DFT results

| crystal | system | method | remark | result |
|---|---|---|---|---|
| bare Ru(0001) | reaction AlMe2(OiPr) → AlMe(OiPr)* + Me* (AlMe2(OiPr) = isopropoxodimethylaluminium) at a full inhibitor layer of butanethiol (bound by BuSH → C4H9S* + ½ H2; 5.7 per nm²), less one molecule per cell,, 1.57 nm² cell, gas at 10 Pa | transition-state theory on optB88-vdW//r2SCAN+rVV10 | not checked against measurements; from a constrained structure, not a true saddle; the top may be a constrained point on the way into the layer; with estimated vibrations | Arrhenius activation energy for reaction from the adsorbed state (250 °C) 0.29 eV; decadic logarithm of the rate coefficient in s⁻¹ for reaction out of the adsorbed state at 250 °C 9.3; log10(k_−1/s⁻¹) for the reverse step at 250 °C 6.2; log10 of the one-way (forward) rate per site in s⁻¹ at 250 °C, with no reverse reaction 2.3 |
| clean W(110) | reaction Hf(OtBu)4 → C16H35HfO4* + H* (by C-H scission; Hf(OtBu)4 = tetrakis(tert-butoxo)hafnium) at a full inhibitor layer of bis(dimethylamino)dimethylsilane (bound by SiMe2(NMe2)2 → SiC4H12N* + C2H6N*; 1.3 per nm²), less one molecule per cell,, supercell area 1.48 nm², p_gas = 10 Pa | transition-state theory on rev-vdW-DF2//r2SCAN+rVV10 | not checked against measurements; crowded by its periodic images; with estimated vibrations | Arrhenius activation energy for reaction from the adsorbed state (250 °C) 0.67 eV; decadic logarithm of the rate coefficient in s⁻¹ for reaction out of the adsorbed state at 250 °C 6.6 |